According to DD-RSH-CAM, Rh on In's site in In3AlAs4 (space group P-43m) (an ordered alloy) has a nearest-neighbour Rh–As distance, charge state +2 of 2.37 Å, a Δr(Rh) from the lattice site, q = +2 of 0.02 Å, a nearest-neighbour Rh–As distance, charge state +1 of 2.39 Å, a Δr(Rh) from the lattice site, q = +1 of 0.04 Å, a nearest-neighbour Rh–As distance, charge state 0 of 2.43 Å and a Δr(Rh) from the lattice site, q = 0 of 0.01 Å. At the DD-RSH-CAM level, Rh_Al in cubic Ga₇AlAs₈ (space group F-43m, cubic) (chemically ordered alloy) shows a nearest-neighbour Rh–As distance, charge state +1 of 2.37 Å, a Δr(Rh) from the lattice site, q = +1 of 0.01 Å, a nearest-neighbour Rh–As distance, charge state 0 of 2.35 Å, a Δr(Rh) from the lattice site, q = 0 of 0.12 Å, a nearest-neighbour Rh–As distance, charge state -1 of 2.43 Å and a Δr(Rh) from the lattice site, q = -1 of 0.03 Å.